Computed values

We ran r2SCAN meta-GGA on cleavage along the (100) plane of BN (space group F-43m, No. 216) (cut between atomic planes 0.90 Å apart, with B outermost on one side and N on the other) and found that its traction (at a rigid opening of 0.15 Å) is 86.7 GPa, its traction (at a rigid opening of 0.3 Å) is 145.5 GPa, its traction (at a rigid opening of 0.45 Å) is 178.3 GPa, its traction (at a rigid opening of 0.55 Å) is 187.9 GPa, its traction (at a rigid opening of 0.6 Å) is 184.4 GPa and its traction (at a rigid opening of 0.8 Å) is 142.5 GPa. We ran r2SCAN meta-GGA on cleavage along the (100) plane of NiSi2 (space group Fm-3m, No. 225) (fluorite-type structure, cut between atomic planes 1.35 Å apart, with Si outermost on one side and Ni on the other) and found that its traction (at a rigid opening of 1.05 Å) is 18.3 GPa, its traction (at a rigid opening of 1.4 Å) is 13.7 GPa, its traction (at a rigid opening of 1.9 Å) is 8.27 GPa, its traction (at a rigid opening of 2.6 Å) is 3.54 GPa and its traction (at a rigid opening of 3.6 Å) is 0.95 GPa. We ran r2SCAN meta-GGA on cleavage along the (011) plane of PtSi (space group Pnma, No. 62) (MnP-type structure, axes b < a < c, cut between atomic planes 1.03 Å apart, with Si outermost on both sides) (remark: in r2SCAN the structure is unstable, or nearly so, even before it's strained) and found that its traction (at a rigid opening of 0.15 Å) is 14.8 GPa, its traction (at a rigid opening of 0.3 Å) is 21.4 GPa, its traction (at a rigid opening of 0.45 Å) is 23.2 GPa, its traction (at a rigid opening of 0.6 Å) is 22.2 GPa, its traction (at a rigid opening of 0.8 Å) is 18.7 GPa and its traction (at a rigid opening of 1.05 Å) is 13.3 GPa. We ran r2SCAN meta-GGA on cleavage fracture on a (0001) plane decorated with Hf_Ru substitutional defects in Ru (space group P6_3/mmc, No. 194) (3.95 Hf per nm² or 1 per 4 primitive cells of the plane, neutral cell, cut between atomic planes 2.13 Å apart) and found that its traction (at a rigid opening of 2.2 Å) is 7.70 GPa. We ran r2SCAN meta-GGA on cleavage along the (111) plane of RuTi (space group Pm-3m, No. 221) (cut between atomic planes 0.89 Å apart, with Ti outermost on one side and Ru on the other) (remark: r2SCAN probably overstates the clean faces' magnetism) and found that its traction (at a rigid opening of 1.05 Å) is 33.1 GPa, its traction (at a rigid opening of 1.4 Å) is 25.2 GPa, its traction (at a rigid opening of 1.9 Å) is 15.5 GPa, its traction (at a rigid opening of 2.6 Å) is 7.54 GPa and its traction (at a rigid opening of 3.6 Å) is 2.42 GPa. We ran r2SCAN meta-GGA on cleavage through a sheet of Te on Mo sites in the (100) plane of Mo (space group Im-3m) (2.52 Te per nm² or 1 per 4 primitive cells of the plane, neutral cell, cut between atomic planes 1.58 Å apart) (remark: r2SCAN probably overstates the clean faces' magnetism) and found that its traction (at a rigid opening of 0.25 Å) is 26.5 GPa, its traction (at a rigid opening of 0.45 Å) is 33.8 GPa, its traction (at a rigid opening of 0.59 Å) is 34.9 GPa, its traction (at a rigid opening of 0.65 Å) is 34.8 GPa, its traction (at a rigid opening of 0.9 Å) is 32.0 GPa and its traction (at a rigid opening of 1.4 Å) is 22.9 GPa. We ran r2SCAN meta-GGA on brittle cleavage on a (10-10) plane containing an interstitial hydrogen layer in GaN (space group P6_3mc, No. 186) (wurtzite structure, 12.09 H per nm² or 2 per primitive cell of the plane, neutral cell, cut between atomic planes 1.84 Å apart, with Ga and N outermost on both sides) (remark: the guests' form in the crystal is probably only metastable) and found that its traction (at a rigid opening of 2.2 Å) is 2.34 GPa. When cleavage along the (110) plane of AuCu (space group P4/mmm, No. 123) (L10 structure, cut between atomic planes 1.42 Å apart, with Cu outermost on one side and Au on the other) is calculated with r2SCAN meta-GGA, the traction (at a rigid opening of 0.15 Å) is 9.43 GPa, the traction (at a rigid opening of 0.3 Å) is 14.3 GPa, the traction (at a rigid opening of 0.45 Å) is 16.5 GPa, the traction (at a rigid opening of 0.6 Å) is 17.2 GPa, the traction (at a rigid opening of 0.7 Å) is 17.2 GPa and the traction (at a rigid opening of 0.8 Å) is 17.1 GPa.